Simulation summary

## Ba2Pd4In3Sb (P-4m2)
r²SCAN results
states at the Fermi level per eV per atom of its element (Ba 5d): 0.41
states at the Fermi level per eV per atom of its element (Pd 4d): 0.19
states at the Fermi level per eV per atom of its element (In 5s): 0.087
states at the Fermi level per eV per atom of its element (In 5p): 0.54
states at the Fermi level per eV per atom of its element (Sb 5s): 0.041
states at the Fermi level per eV per atom of its element (Sb 5p): 0.39